Simulation summary

crystal, system, functional, remark, segregation energy from a substitutional site in bulk Rh (negative if bound) (most stable site) [eV]
Si solute at the Σ3 (111)[1-10] STGB in fcc Rh, Γ = 1/0.75 atoms/nm², r2SCAN, this method missed its lab check, -0.07